First-principles data

| crystal | space group | case | functional | remark | result | expt. |
|---|---|---|---|---|---|---|
| wurtzite CrSe | - | - | PBE | - | magnetic moment per atom 2.00 Bohr magnetons per atom | - |
| Pb3CdTe4 | Pm-3m, cubic | under biaxial strain of +2.4% in the (001) plane | PBE | doubtful: the k-mesh, or the interpolation on it, may be too coarse | electronic density of states near the Fermi level (within about 0.2 eV) 0.102 states/eV per atom | - |
| TiSSe | - | freestanding sheet, same cell size and shape as SnSSe | HSE06 | doubtful | E_vac − E_VBM 6.31 eV | - |
| tistarite (Ti2O3) | - | - | PBE | - | lattice constant a 5.103 Å; c-axis lattice parameter 14.02 Å; calculated density 4.530 g/cm³; avg. NN distance rNN 2.022 Å; minimum first-shell coordination distance d_min of O 2.022 Å; longest O bond length in the first coordination shell 2.079 Å | a = 5.172, c = 13.68 Å, density 4.574 g/cm³ (X-ray) |
| rutile SnO2 | P4_2/mnm, tetragonal | +2% biaxial strain parallel to (110), zero out-of-plane strain | AM05 | - | strain energy 15.11 meV per atom; average in-plane stress (tensile positive) 9.799 GPa | - |
| ordered AlSe0.5S0.5 | P-6m2, hexagonal | - | LDA | - | calculated band gap 1.17 eV | - |
| SnIr3Nb3GeSi2 | Pm, monoclinic | - | r2SCAN | - | V/N 17.3 A^3/atom | - |
| ordered Ti0.5Zr0.5Te2 | P2/m, monoclinic | uniaxially strained by -2.4% along [010] | rev-vdW-DF2 | - | strain energy 3.617 meV per atom; axial stress under uniaxial loading (tensile positive) -1.757 GPa | - |
| Al8Cu3Co | C2, monoclinic | - | optB88-vdW | doubtful: it includes the strain energy of another functional's geometry | formation enthalpy -0.25 eV per atom | - |
| Sn2InCuO6 | Amm2, orthorhombic | - | TPSS | - | electronic density of states near the Fermi level (within about 0.2 eV) 0.290 states/eV per atom; spin polarization around the Fermi energy -77.75 %; max. atomic spin moment ms 0.110 μB | - |
| Cs2MnNiI6 | P-3m1 | -1.2% uniaxial strain along [1-100] | PBE | doubtful | reciprocal of the direction-averaged inverse hole effective mass 2.273 m_e | - |
| TaSi | P6_3/mmc, hexagonal | at 3 GPa | PBE | doubtful | average band velocity magnitude at EF 3.857 10⁵ m/s | - |